At the DFT-r2SCAN level, tetragonal Ac2BiHO [I-4m2, No. 119] shows an average partial charge on actinium by Bader partitioning of 1.93 e, an average partial charge on bismuth by Bader partitioning of -1.67 e, an average partial charge on oxygen by Bader partitioning of -1.47 e and an average partial charge on hydrogen by Bader partitioning of -0.72 e.
According to DFT-r2SCAN, monoclinic Ti3WAl [C2/m, No. 12] has an average partial charge on titanium by Bader partitioning of 0.92 e, an average partial charge on tungsten by Bader partitioning of -1.75 e and an average partial charge on aluminum by Bader partitioning of -1.01 e.
At the r2SCAN+U level, tetragonal Ba10MnRu4O20 [I4/mmm, No. 139] shows an average partial charge on barium by Bader partitioning of 1.55 e, an average partial charge on manganese by Bader partitioning of 1.88 e, an average partial charge on ruthenium by Bader partitioning of 1.82 e and an average partial charge on oxygen by Bader partitioning of -1.23 e.
According to DFT-r2SCAN, monoclinic KAu2F7 [C2/c, No. 15] has an average partial charge on potassium by Bader partitioning of 0.93 e, an average partial charge on gold by Bader partitioning of 1.55 e and an average partial charge on fluorine by Bader partitioning of -0.58 e.
According to DFT-r2SCAN, trigonal CdSbAsO6 [P-31c, No. 163] has an average partial charge on cadmium by Bader partitioning of 1.45 e, an average partial charge on antimony by Bader partitioning of 3.06 e, an average partial charge on arsenic by Bader partitioning of 2.86 e and an average partial charge on oxygen by Bader partitioning of -1.23 e.
At the r2SCAN+U level, monoclinic CoMn4O8 [C2/m, No. 12] shows an average partial charge on cobalt by Bader partitioning of 1.46 e, an average partial charge on manganese by Bader partitioning of 1.85 e and an average partial charge on oxygen by Bader partitioning of -1.11 e.
According to DFT-r2SCAN, Mg8Cu2Ag [C2/m] has an average partial charge on magnesium by Bader partitioning of 1.10 e, an average partial charge on copper by Bader partitioning of -2.69 e and an average partial charge on silver by Bader partitioning of -3.44 e.
According to r2SCAN+rVV10, monoclinic arsenic dioxide (AsO2) [Pc, No. 7] has an average partial charge on arsenic by Bader partitioning of 2.39 e and an average partial charge on oxygen by Bader partitioning of -1.19 e.
At the r2SCAN+rVV10 level, rhombohedral Y3Te2 [R-3m, No. 166] shows an average partial charge on yttrium by Bader partitioning of 1.03 e and an average partial charge on tellurium by Bader partitioning of -1.55 e.
According to DFT-r2SCAN, orthorhombic potassium aluminium hydride (KAlH4) [Pnma, No. 62] has an average partial charge on potassium by Bader partitioning of 0.85 e, an average partial charge on aluminum by Bader partitioning of 2.28 e and an average partial charge on hydrogen by Bader partitioning of -0.78 e.
At the DFT-r2SCAN level, tetragonal MgOs2O6 [P42/mnm, No. 136] shows an average partial charge on magnesium by Bader partitioning of 1.77 e, an average partial charge on osmium by Bader partitioning of 2.39 e and an average partial charge on oxygen by Bader partitioning of -1.09 e.
According to DFT-r2SCAN, orthorhombic Sr3Ag4In4 [Immm, No. 71] has an average partial charge on strontium by Bader partitioning of 1.39 e, an average partial charge on silver by Bader partitioning of -0.80 e and an average partial charge on indium by Bader partitioning of -0.25 e.
According to DFT-r2SCAN, monoclinic Ta3O6N [Cm, No. 8] has an average partial charge on tantalum by Bader partitioning of 2.99 e, an average partial charge on oxygen by Bader partitioning of -1.22 e and an average partial charge on nitrogen by Bader partitioning of -1.64 e.
At the r2SCAN+rVV10 level, triclinic C11H14ClN3O3S [P-1, No. 2] shows an average partial charge on carbon by Bader partitioning of 0.25 e, an average partial charge on hydrogen by Bader partitioning of 0.32 e, an average partial charge on oxygen by Bader partitioning of -1.24 e, an average partial charge on nitrogen by Bader partitioning of -1.02 e, an average partial charge on sulfur by Bader partitioning of 0.28 e and an average partial charge on chlorine by Bader partitioning of -0.78 e.
According to DFT-r2SCAN, tetragonal Sc2Rh2Au [P4/mbm, No. 127] has an average partial charge on scandium by Bader partitioning of 1.61 e, an average partial charge on rhodium by Bader partitioning of -1.19 e and an average partial charge on gold by Bader partitioning of -0.84 e.
According to DFT-r2SCAN, orthorhombic Y3SnS2 [Immm, No. 71] has an average partial charge on yttrium by Bader partitioning of 1.74 e, an average partial charge on tin by Bader partitioning of -1.98 e and an average partial charge on sulfur by Bader partitioning of -1.62 e.
At the DFT-r2SCAN level, strontianite (strontium carbonate) [Pnma, No. 62] shows an average partial charge on strontium by Bader partitioning of 1.69 e, an average partial charge on carbon by Bader partitioning of 2.33 e and an average partial charge on oxygen by Bader partitioning of -1.34 e.
At the r2SCAN+U+rVV10 level, monoclinic Co(NH3)2Cl2 [C2/m, No. 12] shows an average partial charge on cobalt by Bader partitioning of 1.29 e, an average partial charge on nitrogen by Bader partitioning of -1.18 e, an average partial charge on hydrogen by Bader partitioning of 0.42 e and an average partial charge on chlorine by Bader partitioning of -0.73 e.
At the r2SCAN+rVV10 level, hexagonal Y6CuBi2 [P-62m, No. 189] shows an average partial charge on yttrium by Bader partitioning of 1.18 e, an average partial charge on copper by Bader partitioning of -2.76 e and an average partial charge on bismuth by Bader partitioning of -2.15 e.
At the DFT-r2SCAN level, Y2RhIn3 [Pmm2] shows an average partial charge on yttrium by Bader partitioning of 1.63 e, an average partial charge on rhodium by Bader partitioning of -1.44 e and an average partial charge on indium by Bader partitioning of -0.61 e.
At the r2SCAN+rVV10 level, tetragonal SrCuSb [I41md, No. 109] shows an average partial charge on strontium by Bader partitioning of 1.41 e, an average partial charge on copper by Bader partitioning of -0.30 e and an average partial charge on antimony by Bader partitioning of -1.11 e.
According to r2SCAN+rVV10, USI3 [Imma] has an average partial charge on uranium by Bader partitioning of 2.05 e, an average partial charge on sulfur by Bader partitioning of -0.84 e and an average partial charge on iodine by Bader partitioning of -0.40 e.
At the r2SCAN+U level, monoclinic Li7Fe5O12 [C2, No. 5] shows an average partial charge on lithium by Bader partitioning of 0.90 e, an average partial charge on iron by Bader partitioning of 1.91 e and an average partial charge on oxygen by Bader partitioning of -1.32 e.
At the DFT-r2SCAN level, tetragonal VRhGe [P4/nmm, No. 129] shows an average partial charge on vanadium by Bader partitioning of 0.77 e, an average partial charge on rhodium by Bader partitioning of -0.55 e and an average partial charge on germanium by Bader partitioning of -0.21 e.